Simulation summary

tetragonal Rb2TiCl5F (I4mm) by r2SCAN+rVV10 => valence-band hole effective mass within the ab plane 2.0 m0, hole eff. mass (c direction) 1.8 m0
monoclinic C8H16N2O2 (P2_1/c) by r2SCAN+rVV10 => average volume of carbon atoms by Bader partitioning 8.3 Å³, average volume of hydrogen atoms by Bader partitioning 6.5 Å³, average volume of oxygen atoms by Bader partitioning 16.1 Å³, average volume of nitrogen atoms by Bader partitioning 13.3 Å³